Calculated properties

A (10-10)-oriented slab of FeCo$_4$Pt (thickness: approx. 10 Å) was studied in PBEsol, where its total magnetic moment per atom equals 1.66 μB/atom.